Calculated properties

Within r2SCAN+U, the NiMg2O3(103) surface (Immm) (NiMg2O3 termination above NiMg2O3, from the bulk band edges) is found to have an electron affinity of 1.00 eV.

Within r2SCAN, the orthorhombic lanthanum dititanate(010) surface (Cmc21) (O termination above LaO, from the bulk band edges) is found to have an electron affinity of 3.43 eV.

The (110) surface of FeSi-type OsSi (P213) (ending in Si over OsSi, from the bulk band edges) was studied in r2SCAN, where its electron affinity equals 4.75 eV.

Within r2SCAN, a (110) slab of cesium 5-azidotetrazolate (CsCN7) (P212121) (N termination above N (out of CsN), 2 N (out of CN4), 2 N (out of 3 N), C, CsN, N (out of 3 N), CN2 (out of CN4), Cs (out of CsN), N and N, from the bulk band edges) is found to have an electron affinity of 2.46 eV.

Within HSE06, the V2BaF12(001) surface (C2) (F termination above F and F, from the bulk band edges) is found to have an electron affinity of 6.57 eV.

Within r2SCAN+rVV10, the GaCdSbS(01-18) surface (R3m) (CdS termination above GaSb, from the bulk band edges) is found to have an electron affinity of 4.48 eV.

Within r2SCAN, the AlCa3P3(101) surface (Pnma) (Ca (out of CaP) termination above P (out of CaP) and Ca, from the bulk band edges) is found to have an electron affinity of 1.87 eV.

Within r2SCAN, the monoclinic strontium aluminate(001) surface (Sr termination above O, from the bulk band edges) is found to have an electron affinity of 0.41 eV.

the W2CoLa2Sr2O12(0001) surface (R-3m) (Sr termination above 3 O, from the bulk band edges) was studied in r2SCAN+U, where its electron affinity equals 1.89 eV.

Within HSE06, the (010) surface of RuGa2 (Fddd) (ending in Ga over Ru, from the bulk band edges) is found to have an electron affinity of 3.95 eV.

Within r2SCAN+rVV10, the In4CuAg3Te8(110) surface (P-4) (Te termination above Ag2In2Te2, from the bulk band edges) is found to have an electron affinity of 4.57 eV.

Within HSE06, the Ca2Sr2P2O(103) surface (I4/mmm) (half a plane of Sr2Ca termination above P, from the bulk band edges) is found to have an electron affinity of 0.33 eV.